At the r²SCAN + spin-orbit coupling level, ScSnSe₃ (Cmc2₁, orthorhombic) (remark: The undoped crystal's own electrons and holes change the coefficient by 10 μV/K or more up to 10²¹ per cm³ at 300 K, up to 10²¹ at 600 K and up to 10²¹ at 900 K, and the second set's often at heavier doping and lower temperature too. Those values, of which some even have their sign reversed, hang on the overlap, and on giving electrons and holes the same relaxation time. r2SCAN can close a real gap. HSE06 gives these bands no gap) shows a S_undoped(300 K) of 2 uV/K, a S_undoped(600 K) of 2 uV/K and a S_undoped(900 K) of 1 uV/K.
According to HSE06 + spin-orbit coupling, In2GeSe (I-42d) has an intrinsic Seebeck coefficient along the a axis at 300 K of -617 uV/K, an intrinsic Seebeck coefficient along the a axis at 600 K of -282 uV/K, an intrinsic Seebeck coefficient along the a axis at 900 K of -180 uV/K, a thermoelectric power of the undoped crystal parallel to the c axis at 300 K of -612 uV/K, a thermoelectric power of the undoped crystal parallel to the c axis at 600 K of -280 uV/K and a thermoelectric power of the undoped crystal parallel to the c axis at 900 K of -176 uV/K.
According to HSE06 + spin-orbit coupling, Bi₃In₅S₁₂ (C2/m, monoclinic) has a S_undoped(900 K) of -656 uV/K.
According to HSE06 + spin-orbit coupling, arsenopyrite-type RhP2 (P21/c) has a S_undoped(600 K) of 515 uV/K and a S_undoped(900 K) of 355 uV/K.